Simulation summary

[r2SCAN meta-GGA] AlCo2Si2 (space group P3m1): volumetric mass density = 5.55 g/cm³, energy relative to the most stable decomposition products = -23 meV atom⁻¹, energy of cohesion = 4.96 eV/atom, DOS at E_F = 0.27 per eV per atom
[HSE06 hybrid DFT] K4(SeS)(CO3) (space group P3m1): computed bandgap = 3.0 eV
[HSE06+D3] Ti2OSe2 (space group I4/mmm): E_f = -1.8 eV/atom
[r2SCAN meta-GGA] Co3Hf2As (space group P6_3/mmc): shear modulus = 104 GPa, Young's modulus of elasticity = 267 GPa